DFT results

We ran r²SCAN on a neutral Ti-on-W antisite in TiWCu (P3m1) (27-atom cell, from the pure elements) and found that its formation enthalpy is -0.44 eV.